Computed values

Within rev-vdW-DF2 on r²SCAN+rVV10 geometries, one Ca atom on a free-standing graphene monolayer with a divacancy and 4 substitutional N at its rim (remark: the same calculation in r2SCAN+rVV10 missed its lab check) is found to have an E$_{bind}$ at the most favourable binding site, free-atom reference, positive when bound of 6.11 eV, a penetration transition-state energy vs. free atom of -4.04 eV, a most favorable site energy, adatom on the perfect sheet as reference of -5.19 eV and an energy relative to an adatom on the pristine sheet at the transition state for passing through of -3.13 eV. The Mo_Cu-H_i pair in Cu (Fm$\bar{3}$m) (108-site cell, d$_{pair}$ = 1.80 Å, 3 host neighbors in common, CN(H–Cu) = 3) was studied in RPBE on rescaled r²SCAN geometries (remark: not checked against measurements), where its binding energy E$_b$ (positive values indicate an attractive interaction) equals 0.130 eV. single Ru atom on unsupported 1H-phase WS$_2$ monolayer with a pore left by removing one W and its full shell of six S was studied in rev-vdW-DF2 on r²SCAN+rVV10 geometries (remark: the same calculation in r2SCAN+rVV10 missed its lab check; the empty opening is metastable), where its E$_{bind}$ at the most favourable binding site, free-atom reference, positive when bound equals 7.93 eV and its most favorable site energy, adatom on the perfect sheet as reference equals -5.06 eV. Within r²SCAN+rVV10, single Co atom on freestanding 1H-phase MoSe$_2$ monolayer with both Se atoms removed from each of two neighbouring columns (remark: this method missed its lab check) is found to have an E$_{bind}$ at the most favourable binding site, free-atom reference, positive when bound of 4.55 eV, a penetration transition-state energy vs. free atom of -2.83 eV, an energy relative to bulk Co at its deepest site of 0.35 eV, an E$_{TS}$ for penetration vs. bulk Co of 2.07 eV, a most favorable site energy, adatom on the perfect sheet as reference of -2.54 eV and an energy relative to an adatom on the pristine sheet at the transition state for passing through of -0.82 eV. Ni adatom on free-standing single-layer hexagonal BN with a four-atom vacancy (one N plus its three nearest neighbours) and 6 O-substituted rim atoms was studied in r²SCAN+rVV10 (remark: this method missed its lab check), where its E$_{bind}$ at the most favourable binding site, free-atom reference, positive when bound equals 0.71 eV, its penetration transition-state energy vs. free atom equals -0.18 eV, its energy relative to bulk Ni at its deepest site equals 4.14 eV, its E$_{TS}$ for penetration vs. bulk Ni equals 4.67 eV, its most favorable site energy, adatom on the perfect sheet as reference equals -0.05 eV and its energy relative to an adatom on the pristine sheet at the transition state for passing through equals 0.48 eV. Within rev-vdW-DF2 on r²SCAN+rVV10 geometries, one Sc atom on a freestanding ML h-BN membrane with a double-vacancy (DV) defect (remark: the same calculation in r2SCAN+rVV10 missed its lab check) is found to have an E$_{bind}$ at the most favourable binding site, free-atom reference, positive when bound of 8.35 eV, a penetration transition-state energy vs. free atom of -7.36 eV, a most favorable site energy, adatom on the perfect sheet as reference of -7.81 eV and an energy relative to an adatom on the pristine sheet at the transition state for passing through of -6.83 eV. Within RPBE on r²SCAN+rVV10 geometries, single Ta atom on freestanding pristine hexagonal bilayer SiO$_2$ (remark: the same calculation in r2SCAN+rVV10 missed its lab check) is found to have an E$_{bind}$ at the most favourable binding site, free-atom reference, positive when bound of 1.48 eV. Within RPBE on r²SCAN+rVV10 geometries, Re single atom on pristine InSe monolayer, free-standing (remark: the same calculation in r2SCAN+rVV10 missed its lab check; a second code binds it more weakly) is found to have an E$_{bind}$ at the most favourable binding site, free-atom reference, positive when bound of 2.84 eV. Within RPBE on rescaled r²SCAN geometries, the Ru_Al-H_i pair in Al (Fm$\bar{3}$m) (108 atoms in the defect-free supercell) (remark: not checked against measurements; takes r2SCAN's k-mesh correction, which is too large for this functional) is found to have an E$_{bind}$ for the most energetically favourable geometry found (positive if bound) of 0.055 eV. Within HSE06+rVV10 on r²SCAN+rVV10 geometries, single Cu atom on freestanding graphene containing a C monovacancy at 6% biaxial tension (remark: the same calculation in r2SCAN+rVV10 missed its lab check) is found to have an E$_{bind}$ at the most favourable binding site, free-atom reference, positive when bound of 5.05 eV, a penetration transition-state energy vs. free atom of -4.83 eV, a most favorable site energy, adatom on the perfect sheet as reference of -4.56 eV and an energy relative to an adatom on the pristine sheet at the transition state for passing through of -4.34 eV. Within RPBE on rescaled r²SCAN geometries, the Pt–Pt solute pair (both atoms on Ni lattice sites) in NiSi (Pnma) (MnP structure, 96-atom host supercell) (remark: not checked against measurements) is found to have an E$_{bind}$ for the most energetically favourable geometry found (positive if bound) of 0.003 eV. The In_Ag–Rh_Ag defect pair in Ag (Fm$\bar{3}$m) (108-site cell, d$_{pair}$ = 4.13 Å, site-to-site distance 4.11 Å, 4 host neighbors in common) was studied in r2SCAN meta-GGA (remark: this method missed its lab check on indium's pairs in Cu and Ag; may not be converged with the k-mesh), where its binding energy E$_b$ (positive values indicate an attractive interaction) equals -0.036 eV. single Co atom on free-standing monolayer 1H-WSe$_2$ with a V_WSe3 vacancy complex (one W and three neighbouring Se, cut from the upper face) was studied in rev-vdW-DF2 on r²SCAN+rVV10 geometries (remark: the same calculation in r2SCAN+rVV10 missed its lab check), where its E$_{bind}$ at the most favourable binding site, free-atom reference, positive when bound equals 5.38 eV, its penetration transition-state energy vs. free atom equals -5.14 eV, its most favorable site energy, adatom on the perfect sheet as reference equals -3.31 eV and its energy relative to an adatom on the pristine sheet at the transition state for passing through equals -3.07 eV. Within HSE06+rVV10 on r²SCAN+rVV10 geometries, one Al atom on free-standing monolayer h-BN with a four-atom hole (one N and its three neighbours) (remark: the same calculation in r2SCAN+rVV10 missed its lab check) is found to have an E$_{bind}$ at the most favourable binding site, free-atom reference, positive when bound of 8.86 eV and a most favorable site energy, adatom on the perfect sheet as reference of -8.54 eV. Within HSE06+rVV10 on r²SCAN+rVV10 geometries, Pd adatom on a free-standing 1H-WSe$_2$ monolayer with a V_Se2 column vacancy (top and bottom Se of the same column missing) (remark: the same calculation in r2SCAN+rVV10 missed its lab check) is found to have an E$_{bind}$ at the most favourable binding site, free-atom reference, positive when bound of 3.93 eV, a penetration transition-state energy vs. free atom of -0.83 eV, a most favorable site energy, adatom on the perfect sheet as reference of -2.05 eV and an energy relative to an adatom on the pristine sheet at the transition state for passing through of 1.06 eV. Within rev-vdW-DF2 on r²SCAN+rVV10 geometries, Cu single atom + 2 V_S (adjacent, both top layer) in free-standing 1H-WS$_2$ monolayer (remark: the same calculation in r2SCAN+rVV10 missed its lab check) is found to have an E$_{bind}$ at the most favourable binding site, free-atom reference, positive when bound of 2.79 eV, a penetration transition-state energy vs. free atom of 1.49 eV, a most favorable site energy, adatom on the perfect sheet as reference of -1.68 eV and an energy relative to an adatom on the pristine sheet at the transition state for passing through of 2.60 eV.